Calculated properties

[PBEsol] Co6 Ge2 Si1 (P-62m): net spin moment = 0.55 μB per atom
[MS-PBEl] Mg2 N4 Ta1 V1 (P2/m): net spin moment = 0.23 μB per atom
[HSE06] Cr1 F5 Li2 O1 (Cm), on the lattice of Li2MoOF5: net spin moment = 0.11 μB per atom
[r2SCAN+D3(BJ)] S1 Te1 Ti1 (P-6m2), on the lattice of MoSTe (remark: doubtful): net spin moment = 0.12 μB per atom
[PBEsol+SOC] TbCo2B2 (I4/mmm) (remark: not the ground state): net spin moment = 1.19 μB per atom
[HSE06] Al6 Fe4 Ir1 Ru1 (I4/mmm): net spin moment = 0.83 μB per atom
[OFR2] CoNi3 (R-3m): net spin moment = 0.89 μB per atom; vs lab value: Co0.25Ni0.75 (alloy, fcc, Fm-3m): saturation moment per atom 0.876 μB (298 K)
[r²SCAN] PtPdNi4 (F-43m), on the lattice of MnPdNi4: net spin moment = 0.57 μB per atom
[PBEsol+SOC] Cl3 F1 Rb2 V1 (Immm), +2.4% uniaxial strain along [001] (remark: not the ground state): net spin moment = 0.43 μB per atom
[HSE06] Ag1 Ni3 (Pm-3m), on the lattice of Ni3In: net spin moment = 0.58 μB per atom
[PBEsol] Co1 Mo3 (Immm), +0.5% uniaxial strain along [001]: net spin moment = 0.32 μB per atom
[SCAN] Au1 Mn1 Pt6 (Fm-3m) (remark: not the ground state): net spin moment = 0.64 μB per atom
[HSE06] Ca1 Mn1 O8 Te2 (C2/m): net spin moment = 0.25 μB per atom
[HSE06] TaAgCo4 (F-43m): net spin moment = 1.09 μB per atom
[r²SCAN] Mn2As (P4/nmm), +3% uniaxial strain along [100]: net spin moment = 2.50 μB per atom
[r2SCAN+rVV10] Co1 Fe2 (I4/mmm), at 8 GPa: net spin moment = 2.44 μB per atom